Simulation summary

amorphous Ga-Zn oxide (Ga:Zn = 1:1), O atom (bonded to 2 Ga and 2 Zn; 3.37 Å from the defect) at an O vacancy (charge +2; the missing O was bonded to 1 Ga and 3 Zn; nearest metals Ga at 2.2 Å, Zn at 2.7 Å, Zn at 2.8 Å, Zn at 2.8 Å and Zn at 3.1 Å) by r2SCAN (remark: not checked against measurements; a learned potential made the glass; includes a lasting rearrangement of the glass; without the cell's charged background, about 0.2 eV higher per unit of positive charge; with the core hole its sign may differ) → initial-state O 1s binding-energy shift (relative to its element's mean in the defect-free film) 0.56 eV, initial-state O 1s binding-energy shift (relative to the same atom without the defect) 0.11 eV
amorphous Ga-Zn-O with Ga:Zn = 1:5, O atom (neighbours Ga at 1.87 Å (which has 4 O), Zn at 1.91 Å (4 O), Zn at 2.02 Å (5 O); 2.56 Å from the defect) at an O vacancy with one H 2.5 Å away (charge -1; as H on metal; the missing O was bonded to 1 Ga and 3 Zn; the metals nearest to the vacant site are Ga at 1.6 Å, Zn at 1.6 Å, Zn at 1.7 Å, Zn at 2.5 Å and Ga at 3.2 Å) by r2SCAN (remark: not checked against measurements; a learned potential made the glass; metals trap two of the electrons, and in HSE06 such forms are almost never as stable as charge +1; without the cell's charged background, about 0.2 eV higher per unit of positive charge; with the core hole its sign may differ) → initial-state O 1s binding-energy shift (relative to its element's mean in the defect-free film) -1.12 eV, initial-state O 1s binding-energy shift (relative to the same atom without the defect) -0.96 eV